First-principles data

According to DFT (r2SCAN), Li2Ca2SiTe (space group P21/c) has a formation energy of -0.9 eV/atom.
At the DFT (r2SCAN) level, Hf2Se (space group No. 194) shows a formation energy of -0.9 eV/atom.
At the DFT (r2SCAN) level, HfAuIn (space group No. 216) shows a magnetic moment of 0.0 μB/atom.
According to DFT (r2SCAN), the (010) surface of Zr3NbMoMnGe3 (space group Pmn21) has a surface energy of 1.8 J/m2.
At the DFT (r2SCAN) level, Ni8Cd2Zn5Al2 (space group No. 139) shows a formation energy of -0.3 eV/atom.
According to G0W0 with the Bethe-Salpeter equation (from r2SCAN), Na3SbO (space group Cmc21) has an energy of the lowest direct exciton by G0W0 and the Bethe-Salpeter equation of 1.81 eV and a calculated binding energy of the exciton that the optical gap counts of 0.25 eV.
According to DFT (r2SCAN), Zr6Sn2C (space group No. 14) has a magnetic moment of 0.0 μB/atom.
At the HSE06, as a correction to r2SCAN+rVV10 level, a (11-20)-oriented surface of T2-MgAl2C2 (space group No. 164) (against: water) shows an ionisation energy by HSE06 of 4.92 eV and an electron affinity by HSE06 of 2.40 eV.
At the hybrid DFT (HSE06) level, K2Ba2Te3 (space group No. 129) shows a calculated least direct gap of 2.46 eV.
At the DFT (r2SCAN) level, Hg2Zn2Ti9N8 (space group No. 164) shows a volume of 12 Å³/atom.
According to DFT (r2SCAN), YRu4Ge2 (space group P42/mnm) has a density of 9.46 g/cm³, an energy above competing phases of 57 meV/atom, a cohesive energy of 5.74 eV/atom and a states at Fermi level of 0.79 per eV per atom.
According to r2SCAN+rVV10, CsCuSnSe3 (space group No. 15) has a volume of 30 Å³/atom.
At the hybrid DFT (HSE06) level, SrAgCuSiSe4 (space group No. 82) shows a volume of 24 Å³/atom.
According to r2SCAN+U, Ca5V3O13 (space group No. 147) has a density of 3.27 g/cm³ and an energy above competing phases of -11 meV/atom.
At the DFT (r2SCAN) level, MnPdGe (space group No. 46) shows a shear modulus of 35 GPa and a Young's modulus of 96 GPa.
At the DFT (r2SCAN) level, Th3PaAl8 (space group P6/mmm) (remark: the magnetic order is undecided) shows a magnetic moment of 0.1 μB/atom.